{"formula": "trigonal MgBr2(0001)", "sg": "P-3m1", "xc": "band alignment in G0W0 (on r2SCAN's bands)", "IP (G0W0) [eV]": 9.31, "electron affinity χ of the lowest-energy surface from G_0W_0 [eV]": 2.22}
{"formula": "rhombohedral MgGaF3", "sg": "R3m", "xc": "r²SCAN", "magnetic moment per atom [μ_B/atom]": 0.00}
{"formula": "tetragonal Zr8N5", "sg": "P-4m2", "xc": "r²SCAN", "formation enthalpy [eV/atom]": -1.52}
{"formula": "sulvanite Cu3NbSe4", "sg": "P-43m", "case": "interstitial H", "xc": "r2SCAN+rVV10, against HSE06's band edges", "donor ionisation energy (EC − ED) [eV]": 1.17, "acceptor ionization energy [eV]": 1.36, "distance of the deepest charge transition level from the closer band edge [eV]": 0.99}
{"formula": "rhombohedral YTaC2", "sg": "R-3m", "case": "He_i defect", "xc": "r²SCAN", "interstitial helium binding energy [eV]": -3.15, "V(host + one He atom) − V(host) [Å^3]": 4.8, "total magnetic moment of the cell with one extra He atom relative to the pristine cell [Bohr magnetons]": 0.00}
{"formula": "orthorhombic LaInO3", "sg": "Pnma", "xc": "NEVPT2", "position of the Cr³⁺ ⁴T_2 absorption band [eV]": 1.98, "Cr³⁺ ⁴T1(F) band energy [eV]": 2.98}
{"formula": "orthorhombic TmRhSi3", "sg": "Cmmm", "xc": "r²SCAN", "remark": "4f moments left out", "magnetic moment per atom [μ_B/atom]": 0.00}
{"formula": "tetragonal Tl4UO5", "sg": "I4/m", "xc": "r²SCAN", "crystal density [g/cc]": 9.59, "ΔE vs. competing phases [meV/atom]": -9, "cohesive energy of the solid [eV/atom]": 4.62}
{"formula": "triclinic CsInZr2O6", "sg": "P-1", "xc": "r2SCAN+rVV10", "formation enthalpy [eV/atom]": -2.96}
{"formula": "orthorhombic YTeCl", "sg": "Pmmn", "xc": "vdW-DF-cx", "magnetic moment per atom [μ_B/atom]": 0.00}
{"formula": "Br on the Si face of 3C-SiC(111) at −2% strain", "xc": "GGA-PBEsol", "grafting energy [eV per site]": 0.390}
{"formula": "Na2Ce2RhAs3", "sg": "P63/mmc", "xc": "HSE", "calculated band gap Eg [eV]": 0.76}